Calculated properties

| formula | space group | experimental value | theory | result |
|---|---|---|---|---|
| Sc$_{2}$PtB$_{3}$C$_{3}$Bi | R3, No. 146 | - | HSE | computed least direct gap 0.61 eV |
| HfO2 | P42/nmc | HfO2 (phase not stated): refractive index = 1.95 (infrared) | PBEsol, of the electrons alone, at long wavelengths | refractive index 2.276; birefringence 0.112 |
| Ca4PbTe5 | R-3m | - | r2SCAN+rVV10 | energy of formation -1.63 eV per atom |
| HXeF | R3m, No. 160 | - | r2SCAN+rVV10 | volume 21.0 Å³ per atom |